Simulation summary

Task: estimate the DFT (PBEsol) result for Ti6GaSi in Pm-3.
Answer: energy of formation -0.43 eV/atom

Q: What does RPA@r2SCAN give for CuSn in P2_1/m (remark: doubtful: it includes the strain energy of another functional's geometry)?
A: The energy of formation is 0.02 eV/atom.

Task: estimate the MACE-MPA-0 (machine-learned potential) result for BaZrS3 in R-3c.
Answer: energy of formation -1.80 eV/atom

Q: What does rVV10 give for Sn3S3Se2Te in P3m1?
A: The energy of formation is -0.14 eV/atom.

Task: estimate the DFT (r2SCAN) result for HfTiGe2 in R-3m.
Answer: energy of formation -0.61 eV/atom

Task: estimate the BEEF-vdW result for Ca3CdF8 in Pm-3m.
Answer: energy of formation -3.64 eV/atom

Task: estimate the hybrid DFT (HSE06) result for YScAl2N4 in P4mm.
Answer: energy of formation -1.42 eV/atom

Task: estimate the hybrid DFT (HSE06) result for ScNiC2 in Amm2 (remark: doubtful: it includes the strain energy of another functional's geometry).
Answer: energy of formation -0.39 eV/atom

Q: What does r2SCAN-L give for SrPd2SiP in I4mm?
A: The energy of formation is -0.79 eV/atom.

Q: What does DFT (PBEsol) give for Ta5MoPt2 in P-4m2?
A: The energy of formation is -0.39 eV/atom.

Task: estimate the r2SCAN+rVV10 result for Ru3RhAl4 in Pmmm (remark: doubtful: it includes the strain energy of another functional's geometry).
Answer: energy of formation -0.85 eV/atom

Task: estimate the RPA@r2SCAN result for NaCaCO3F in P-6m2.
Answer: energy of formation -2.53 eV/atom

Task: estimate the DFT (PBEsol) result for ordered Al2Si0.5Ge1.5O7 in R-3m.
Answer: energy of formation -2.22 eV/atom

Q: What does rVV10 give for ordered SnSe0.5S0.5 in C2/m (remark: doubtful: it includes the strain energy of another functional's geometry)?
A: The energy of formation is -0.51 eV/atom.

Q: What does optPBE-vdW give for W2Mo4RuAg in Pmmm?
A: The energy of formation is 0.27 eV/atom.

Q: What does PET-OMat-S (machine-learned potential) give for GaIn4As4N in Imm2?
A: The energy of formation is -0.08 eV/atom.

Q: What does DFT (PBEsol) give for Ta6PtSn in Pm-3?
A: The energy of formation is -0.21 eV/atom.

Task: estimate the DFT (r2SCAN) result for ordered Hg0.5Cd0.5Se0.25Te0.75 in Fmm2.
Answer: energy of formation -0.40 eV/atom

Task: estimate the PET-OMat-S (machine-learned potential) result for YCu4Zn2 in I4/mmm.
Answer: energy of formation -0.25 eV/atom

Q: What does DFT (LDA) give for Y2CuZnAs2O2 in P-4m2 (remark: doubtful: it includes the strain energy of another functional's geometry)?
A: The energy of formation is -1.97 eV/atom.

Q: What does hybrid DFT (HSE06) give for Pt2CdCu in P4mm (remark: doubtful: it includes the strain energy of another functional's geometry)?
A: The energy of formation is -0.18 eV/atom.

Task: estimate the DFT (r2SCAN) result for CdCuAg4 in C2/m.
Answer: energy of formation 0.03 eV/atom

Task: estimate the DFT (r2SCAN) result for In2Al2AsSb3 in R3m.
Answer: energy of formation -0.29 eV/atom

Task: estimate the DFT (r2SCAN) result for ordered HfSn0.5Si0.5O4 in Cmm2.
Answer: energy of formation -2.96 eV/atom

Q: What does PET-MAD-S 1.6 (machine-learned potential) give for Ag2AlAsS4 in P1?
A: The energy of formation is -0.48 eV/atom.

Q: What does DFT (LDA) give for La2PSe in P4/mmm?
A: The energy of formation is -1.86 eV/atom.

Task: estimate the DFT (r2SCAN) result for In3GaAs3Bi in R3m.
Answer: energy of formation -0.30 eV/atom

Q: What does DFT (r2SCAN) give for ordered Zn0.25Cd0.5Hg0.25S0.75Se0.25 in Pm?
A: The energy of formation is -0.68 eV/atom.

Q: What does AM05 give for Be2CdS2Se in Cmc2_1?
A: The energy of formation is -0.78 eV/atom.

Q: What does DFT (PBEsol) give for CrC2 in P6_422?
A: The energy of formation is 1.08 eV/atom.

Q: What does hybrid DFT (HSE06) give for Zn3PdCu4 in Im-3m?
A: The energy of formation is -0.19 eV/atom.

Task: estimate the WC result for RbSrAs in P4/nmm.
Answer: energy of formation -0.78 eV/atom